SnSi₃CGe₃ (space group Pmm2) ((001) plane strained biaxially by -3.6%) was studied in PET-OMAD-S (machine-learned potential), where its E_strained − E_unstrained equals 22.61 meV/atom and its ⟨σ∥⟩ (tension positive) equals -5.385 GPa. MnFe₄Ni₁₁ (space group Cm) ((010) plane strained biaxially by +1.2%) was studied in MEAM (force field), where its E_strained − E_unstrained equals 2.278 meV/atom and its ⟨σ∥⟩ (tension positive) equals 2.656 GPa. Sn₃Si₂ (space group Cm) (biaxially strained by -3% in the (001) plane, cell otherwise fixed) was studied in r2SCAN, where its E_strained − E_unstrained equals 24.57 meV/atom and its ⟨σ∥⟩ (tension positive) equals -4.887 GPa. Within PBE, Pt₃In₃Sn₂ (space group Pmm2) ((100) plane strained biaxially by -1%) (remark: doubtful: the k-mesh, or the interpolation on it, may be too coarse) is found to have an E_strained − E_unstrained of 1.422 meV/atom and a ⟨σ∥⟩ (tension positive) of -0.640 GPa.